Computed values

Cu2MnTe4Zr (Fmm2)
functional: r2SCAN
E_f: -0.45 eV/atom

Au5Os (Cmmm)
functional: HSE06
E_f: 0.52 eV/atom

CoNi2Pt (P4/mmm)
functional: RPA@PBEsol
remark: doubtful: it includes the strain energy of another functional's geometry
E_f: -0.09 eV/atom

Ag2B2SeTe3 (C2)
functional: HSE06
E_f: 0.04 eV/atom

Mo4Ru3W (I4/mmm)
functional: PBEsol
E_f: 0.25 eV/atom

P2TaV (P-3m1)
functional: r2SCAN-L
E_f: -0.82 eV/atom

cesium lead trichloride (Cmcm)
functional: LDA
remark: doubtful: it relaxed to a cell whose proportions differ from the given one's by over 8%
E_f: -1.69 eV/atom

La2PtRu3 (R-3m)
functional: PBEsol
E_f: -0.38 eV/atom

C2CoSc (Amm2)
functional: LDA
E_f: -0.43 eV/atom

Mo2PtRh (P4/mmm)
functional: PET-OMAD-S (machine-learned potential)
E_f: -0.27 eV/atom

Br5CuLi4 (R3m)
functional: r2SCAN
E_f: -1.55 eV/atom

Bi2InSbSe6 (Pm)
functional: PBEsol
E_f: -0.35 eV/atom

N6VW5 (P-6m2)
functional: HSE06
E_f: -0.25 eV/atom

Al2Cd2S2Se3 (P-3m1)
functional: r2SCAN+D3(BJ)
E_f: -0.94 eV/atom

PbSe3TeZn3 (P3m1)
functional: r2SCAN
E_f: -0.63 eV/atom

Ca4In (I4/m)
functional: HSE06
E_f: -0.20 eV/atom

CuLuO2 (P63/mmc)
functional: PBEsol
E_f: -2.40 eV/atom

Al2P (P-3m1)
functional: MS0
E_f: 0.15 eV/atom

AgPtZr6 (Pm-3)
functional: TM
E_f: -0.26 eV/atom

AlBiO2 (C2/m)
functional: SCAN+rVV10
remark: doubtful: it includes the strain energy of another functional's geometry
E_f: -2.12 eV/atom

Lu4Te3SeS3 (C2)
functional: vdW-DF-cx
E_f: -1.70 eV/atom

MoTaW2 (Fm-3m)
functional: HSE06
remark: doubtful: it includes the strain energy of another functional's geometry
E_f: -0.07 eV/atom

Au2BaCaZn2 (P-3m1)
functional: optB88-vdW
E_f: -0.64 eV/atom

zinc aluminum selenide (I-42m)
functional: r2SCAN
E_f: -0.98 eV/atom